{"compound": "SiO2(101) (α-cristobalite, single SiOH: 4.9 nm⁻²)", "system": "surface O atom (bonded to Si, and to Zr of the adsorbate; 0.3 Å below the adsorbate-free surface's top heavy atom) beside the adsorbed product of the step O-Zr(C5H5)(NMe2)2* → O-ZrH(C5H5)(NMe2)* + MeN=CH2 (earlier: ZrCp(NMe2)3 binds at O-H and loses NMe2 as HNMe2), coverage = 0.61/nm2", "method": "HSE06 ΔSCF on r2SCAN+rVV10 geometries", "remark": "its lab check passed, but had no case like this; the product may have lower forms", "O 1s XPS peak position on a binding-energy scale zeroed at the adsorbate-free surface's vacuum level and calibrated with one measured line [eV]": 536.68, "binding energy offset of the oxygen 1s photoemission peak from the substrate's own peak [eV]": -1.27}